formula; space group; system; method; remark; electronic DOS g(EF) [states/eV per atom]
ZrNb2 (010) surface; Fmmm; film 4.9 angstroms in thickness; r2SCAN+SOC; doubtful; 1.615
Ti3Ag (111) surface; Pm-3m; film 7.0 angstroms in thickness; PBEsol; doubtful; 1.523
Co2NiSi6; I4/mmm; (100) surface, 5.6 Å film; PBEsol; -; 0.422
ScSbSTe2; R3m; sheet, 3 layers; PBEsol; -; 0.213
CaHfSi2 (010) surface; Amm2; film 10.0 angstroms in thickness; revPBE; -; 0.548
ordered Ta0.5Nb0.5Sb (100) surface; Imm2; film 7.3 angstroms in thickness; LDA; -; 0.789
Ni2GeSi; Pmc21; (010) surface, 11.2 Å film; PBE; doubtful; 0.586
orthorhombic palladium monosilicide; -; -; WC; -; 0.230